Calculated properties

PET-OMat-S (machine-learned potential) run on HgInGaTe4 (I-4) finished: Hill shear modulus = 13.45 GPa, Hill Young's modulus E_H = 33.67 GPa, elastic stiffness constant C11 = 34.05 GPa, elastic stiffness constant C12 = 17.30 GPa, elastic stiffness constant C13 = 16.88 GPa, elastic stiffness constant C33 = 33.04 GPa
PBEsol run on O4 Si1 Sn1 (P2/c) finished: Hill shear modulus = 123.2 GPa, Hill Young's modulus E_H = 314.9 GPa, Poisson's ratio ν_H in the Hill approximation = 0.279, aggregate compressional wave velocity V_P = 8.161 km s⁻¹, polycrystalline shear wave velocity = 4.521 km s⁻¹